Calculations on the reaction Mo(MeCp)(CO)2(NO) → Mo(MeCp)(CO)(NO)* + CO* (Mo(MeCp)(CO)2(NO) = dicarbonyl(methylcyclopentadienyl)(nitrosyl)molybdenum) on clean Cu(111) surface (in-plane cell area 0.88 nm²) with optB88-vdW//r²SCAN+rVV10 (remark: not checked against measurements) yield an energy of the adsorbed products relative to the separated reactants of -1.33 eV.
Calculations on the transition state in the aqueous cleavage of the Ge-H bond of GeH(GeH3)2-H (a cluster model of germanium) by HF with HCl (3 further explicit waters, etchant at 1 mol/L, its parts already together, direct path with no adduct; at this point: Ge-F forms, Ge-H breaks and 3 H transfers) with ωB97M-V/SMD//B3LYP-D4 yield a WBI of the Ge–H bond to the leaving group of 0.40, an intrinsic atomic orbital (IAO) charge on the Ge center of 0.36 e, a q_IAO(leaving H) of -0.12 e and a Wiberg bond order of the Ge–F bond being formed of 0.18.
Calculations on a freestanding HfO₂ membrane with (010) faces and 2 cation layers, derived from the monoclinic P21/c polymorph (zero adsorbate coverage) with HSE06 on r²SCAN+rVV10 geometries (remark: not checked against measurements; it may have no barrier to the lower form; only metastable; the k-mesh can miss a band edge) yield a χ (bulk CBM, two-surface average) of 2.49 eV.
With transition-state theory on RPBE//r²SCAN+rVV10, we obtain for the ligand transfer F* + Zn(CH3)2 → CH3* + ZnF(CH3), which hands CH3 to a top Al atom (originally bonded to 3 O and 3 F) on surface-fluorinated α-Al₂O₃(0001), 15.3 F nm⁻² (1.37 nm² slab cell) (remark: r2SCAN+rVV10 missed its lab check on barriers; a surface atom is also pulled from its site; the products lie above the transition state) a log10 of the reaction rate per free site (s⁻¹) from the gas at 1 Torr and 150 °C of -22.8, a log10 of the reaction rate per free site (s⁻¹) from the gas at 1 Torr and 250 °C of -18.0 and a log10 of the reaction rate per free site (s⁻¹) from the gas at 1 Torr and 350 °C of -14.8.
With RPBE, we obtain for B segregant at the coincidence interface between Rh(111) and β-Si₃N₄(0001) (one solute per 1.56 nm² of interface, lattice-matched at 25:3 surface cells with a 30° twist, mismatch strain of 2% and 2% taken up by Si₃N₄) (remark: not checked against measurements; an idealized interface, with no sites tried inside the Si3N4) a minimum segregation energy over all sites, relative to an interstitial site in bulk Rh (negative if bound) of -0.80 eV.
Calculations on a substitutional Al impurity in face-centered cubic silver with DFT-r2SCAN (remark: the same calculation in PBEsol missed its lab check) yield a relaxation volume of -2.5 Å^3, a rate of change of formation energy with (111) in-plane biaxial tensile strain of 17 meV/% and a slope of defect formation energy vs. axial tensile strain, uniaxial stress in the [100] direction of 2 meV/%.
Calculations on thermal ALD of Ir on Ir(111) from Ir(cod)Cp, then chd (doses: 10 Pa for 2 s then 100 Pa for 10 s, with 5 s purges, chd: 1,3-cyclohexadiene, cod: 1,5-cyclooctadiene) with a mean-field microkinetic model on RPBE//rev-vdW-DF2 (worse than guessing on published processes) (remark: this model missed its lab check; the model has no sink for the precursor's carbon, so any that stays limits growth; no growth of Ir; that may be false, as this functional puts deposition too far uphill) yield a net growth per cycle (GPC) of Ir at 100 °C of 0.00 atoms/nm², a net growth per cycle (GPC) of Ir at 200 °C of 0.00 atoms/nm², a net growth per cycle (GPC) of Ir at 300 °C of 0.00 atoms/nm² and a net growth per cycle (GPC) of Ir at 400 °C of 0.00 atoms/nm².
Calculations on B at a (101̄3)[12̄10] STGB in hcp Ru (with 1.5 solute atoms per square nanometre) with RPBE (remark: the same calculation in r2SCAN missed its lab check) yield a solute segregation energy from its most stable site in bulk Ru to the most favourable segregation site (negative for exothermic segregation) of -1.81 eV.
Calculations on the gas-phase reaction Al(C2H5)F2 → Al(C2H5)F + F with a collision-limit estimate on PBE0-D3(BJ) with Lindemann falloff (remark: not checked against measurements) yield a log₁₀ kub (s⁻¹), upper bound at T = 300 °C and p(N₂) = 100 Pa of -40.3.
Calculations on a Ga atom (bonded to 4 O at 1.86 to 1.97 Å) in amorphous InGaZnO₄ quenched at 3 K/ps (melt-quench model no. 5, without defects) with LAK on r²SCAN geometries (remark: such values missed their lab check; a learned potential made the glass; the sign means little, as η is near 1) yield a NQCC C_Q for Ga-71 of 27.5 MHz.
Calculations on hydrogen-occupied oxygen vacancy (one H) in a-In-Ga-Zn-O, metal atomic ratio In:Ga:Zn = 2:1:2 (charge -1, with H bonded to In at 1.84 Å, Zn at 2.12 Å, In at 2.30 Å, and 2.45 Å from the nearest O) with DFT-r2SCAN (remark: a learned potential made the glass; this method's wavenumbers just missed their lab check) yield a highest harmonic vibrational frequency of H of 1361 cm^-1 and a net atomic charge of H from Bader analysis of -0.46 e.
Calculations on aqueous [CeF6]²⁻ (octahedral, singlet) with B3LYP-D4/C-PCM with no outer waters yield a ZPE of 19.4 kJ mol⁻¹, a ν_sym(Ce–ligand) in the harmonic approximation of 475 cm^-1 and a number of atoms coordinated to Ce of 6.
With DFT-r2SCAN, we obtain for an O atom (bonded to 2 Ga and 2 Zn at 1.87 to 2.45 Å) in amorphous Ga-Zn oxide (Ga:Zn = 1:2) (defect-free, quenched sample 1) (remark: such values missed their lab check; a learned potential made the glass) an electric quadrupole coupling constant C_Q of the O-17 nucleus of -2.22 MHz and an electric-field-gradient (EFG) asymmetry η of 0.87.
With PBE0-D3(BJ) on r²SCAN+rVV10 geometries, we obtain for the reaction Si-C + H2O → Si-OH + H-C of one molecule with one Si-C bond in carbon-bridged OSG (SiCOH) with bridging CH₂:O = 1:3 (model Si₃₂C₁₆O₄₈H₃₂) (a single typical 1.86 Å bond between the attacked Si (bound to 2 O, 2 C) and the leaving C (bound to 2 H, 2 Si, angles to the bond 108°, 110°, 118°)) (remark: not checked against measurements; the glass is a bond-switching model) an energy of the pre-reaction complex relative to the gas-phase molecule and the bare glass of -0.51 eV.
With transition-state theory on rev-vdW-DF2//r²SCAN+rVV10, we obtain for H2 adsorbed on a full inhibitor layer of acetic acid (bound by AcOH + OH* → C2H3O2* + H2O; 3.9 per nm²) on amorphous Ta₂O₅ with 4.7 OH per 100 Å² of surface (in-plane cell area 1.27 nm²) (remark: r2SCAN+rVV10 missed its lab check on layers' densities and losses; one patch of a glass that a learned potential made; the reference surface relaxed to a lower form; the slab has a lower form) a common logarithm of k_des in s⁻¹ for the molecularly adsorbed species leaving intact at 150 °C of 12.9, a common logarithm of k_des in s⁻¹ for the molecularly adsorbed species leaving intact at 250 °C of 12.9, a common logarithm of k_des in s⁻¹ for the molecularly adsorbed species leaving intact at 350 °C of 12.9 and a common logarithm of k_des in s⁻¹ for the molecularly adsorbed species leaving intact at 450 °C of 12.8.
With PBE0-D3(BJ)//ωB97X-D3(BJ), we obtain for the gas-phase dissociation AlMe3(NH3) → AlMe3 + NH3 (remark: not checked against measurements) a dissociation energy at 0 K of 0.99 eV.
With transition-state theory on r²SCAN+rVV10, we obtain for MoCl5 adsorbed on a full inhibitor layer of 1,2,4-triazole (bound by triazole → C2H2N3* + ½ H2; 5.6 per nm²), less one molecule per cell, on TiN (100), bare (at a gas pressure of 10 Pa, in a 1.78 nm² simulation cell) (remark: not checked against measurements; with estimated vibrations) a log10 of the equilibrium site occupancy (fraction of sites) by the intact molecule at 400 °C, neglecting reactions of -4.5.
With HSE06 on r²SCAN geometries, we obtain for an O atom (bonded to 1 In and 2 Ga; 2.83 Å from the defect) at an O vacancy holding one H (charge +1; as H on metal; the missing O was bonded to 1 In, 2 Ga and 1 Zn; nearest metals Ga at 1.8 Å, In at 2.0 Å, Ga at 2.5 Å, Zn at 2.6 Å and Ga at 3.7 Å) in amorphous In-Ga-Zn oxide (In:Ga:Zn = 1:2:1) (remark: such values missed their lab check; a learned potential made the glass) an electric quadrupole coupling constant C_Q of the O-17 nucleus of 5.23 MHz.
With transition-state theory on ωB97M-V//r²SCAN+rVV10 with a CCSD(T) cluster correction, we obtain for the reaction GeH4(g) + Cl* → H* + GeH3Cl(g) (exchange with a surface group; the two bonds swap partners) at a surface Si atom on biaxially strained Cl-covered Si(001)-(2×1), ε = +3.0% (in-plane supercell area 2.51 nm²) (remark: not checked against measurements) a log10 of the reaction rate per free site in s⁻¹ from the gas at 1 Torr and 400 °C of -8.4, a log10 of the reaction rate per free site in s⁻¹ from the gas at 1 Torr and 600 °C of -5.7, a log10 of the reaction rate per free site in s⁻¹ from the gas at 1 Torr and 800 °C of -3.9 and a log10 of the reaction rate per free site in s⁻¹ from the gas at 1 Torr and 1000 °C of -2.7.
Calculations on the reaction O-SiMe3* + ZrCl4 → O-ZrCl3* + SiMe3Cl (inhibitor's displacement; following O-H* + SiMe3(NMe2) → O-SiMe3* + HNMe2; the grafted Si is bonded to one O of the surface) on alpha-cristobalite SiO₂ (101) surface, single silanol coverage 4.9 /nm² (in-plane supercell area 1.63 nm²) with r²SCAN+rVV10 (remark: not checked against measurements; a higher saddle may lie on the way) yield a ΔE‡ (from the adsorbed state) of 1.81 eV, a transition-state energy relative to the separated reactants of 0.71 eV, a reverse barrier height with respect to the products in their adsorbed state of 1.51 eV and an overall energy barrier including desorption (largest rise from any state to a later one) of 1.81 eV.
Calculations on Rh replacing Si in zincblende SiGe (chemically ordered alloy, total spin moment of 1 μ_B in the 0 charge state and 0 μ_B in the -1 charge state) with DFT-HSE06 (remark: the same atoms are lower as another defect) yield a generalized coordinate change ΔQ, charge states 0/-1 of 3.29 amu^½ Å and a ΔR_max between charge states 0 and -1 of 0.17 Å.
Calculations on the gas-phase dissociative ionization e⁻ + Ni(vtms)(CO)2 → Ni(CO)2⁺ + SiMe3(vinyl) + 2 e⁻ (vtms: vinyltrimethylsilane) with PBE0-D3(BJ)//ωB97X-D3(BJ) (remark: not checked against measurements; the double hybrid and the other functionals disagree) yield a thermochemical onset at 0 K of 9.07 eV.
With rev-vdW-DF2, we obtain for Ti(cyclo[CCHCHCHCH])(CH3)2Cp adsorbed on Si-terminated TiSi(210) (axes b < c < a) a d_max(C-C) within the adsorbate of 1.46 Å.
With rev-vdW-DF2, we obtain for SiH₂I₂ adsorbed on the Co/Si termination of CoSi(100) (remark: an adsorbate has partly split; some starts fell apart, so it may be short-lived) a ΔZPE of adsorption of -0.03 eV, a total net Bader charge summed over the adsorbate atoms of -0.17 e, a work function change upon adsorption at one adsorbate per 1.17 nm² of -0.08 eV and a top harmonic vibrational frequency of the adsorbed species of 2118 cm^-1.
Calculations on the reaction Mo(N(CH3)2)* + H* → Mo* + HN(CH3)2* on Si-terminated Mo3Si(110) with rev-vdW-DF2 (remark: this method puts whole depositions too far uphill) yield an energy change of the surface reaction, each species adsorbed on its own of 0.24 eV.
Calculations on the Cl_O defect in a-In-Zn-O (In/Zn = 5/1) (site mean) with DFT-HSE06 (remark: a learned potential made the glass; not checked against measurements; some sites trap no further electrons; some of its traps are shallow in r2SCAN, and may ionise in a larger cell) yield a trap depth Ec − Et (1+/1-) of -1.51 eV.
With CCSD(T)//ωB97X-D3(BJ), we obtain for the gas-phase dissociative ionization e⁻ + tBuCOOH → (CH3)2CC(O)OH⁺ (rearranged) + CH3 + 2 e⁻ (parent molecule: pivalic acid) a thermochemical onset at 0 K of 10.47 eV.
Calculations on HfB12 (Fm-3m) with optB88-vdW//rev-vdW-DF2 (remark: not checked against measurements) yield a formation energy from the elements of -0.20 eV/atom.
Calculations on the reaction N-H* + SiH2Cl2 → N-SiH2Cl* + HCl (first ligand exchange) on (0001) surface of β-Si₃N₄ covered by 6.0 NH₂ and 6.0 NH per nm² (in-plane supercell area 1.50 nm²) with r²SCAN+rVV10 (remark: the saddle may be that of another motion) yield a ZPE shift of the forward reaction barrier, from the adsorbed state of -0.05 eV and a zero-point vibrational energy (ZPVE) correction to the TS energy, relative to the separated reactants of 0.03 eV.
Calculations on the F_O defect in a-In-Ga-O (In/Ga = 1/1) (O site, originally CN = 3 with r(O–Ga) = 1.85, 1.88, 2.04 Å) with DFT-HSE06 (remark: a learned potential made the glass; not checked against measurements; one site in one model; includes a lasting rearrangement of the glass) yield a trap depth Ec − Et (1+/1-) of -1.37 eV.
Calculations on the reaction Ru(tmm)(CO)3 → C7H5O3Ru* + H* (by C-H scission; Ru(tmm)(CO)3 = tricarbonyl(trimethylenemethane)ruthenium) on clean Co(0001) surface (at a gas pressure of 10 Pa, in a 0.84 nm² simulation cell) with transition-state theory on rev-vdW-DF2//r²SCAN+rVV10 (remark: this method missed its lab check on sticking probabilities; with estimated vibrations) yield a log kb (base 10, backward reaction, s⁻¹) at 250 °C of 10.3 and a log10 of the reaction probability per surface collision at 250 °C of 0.0.
With scalar-relativistic r²SCAN, we obtain for the Ca + Mn system (two neutral atoms in free space) (lowest-lying state found, taken as positive with the positive pole at Mn) a dipole moment μ at an interatomic distance of 1.8 Å of -4.37 D, a dipole moment μ at an interatomic distance of 2 Å of -4.07 D, a dipole moment μ at an interatomic distance of 2.2 Å of -4.40 D, a dipole moment μ at an interatomic distance of 2.4 Å of -0.34 D, a dipole moment μ at an interatomic distance of 2.6 Å of -0.46 D and a dipole moment μ at an interatomic distance of 2.8 Å of -0.62 D.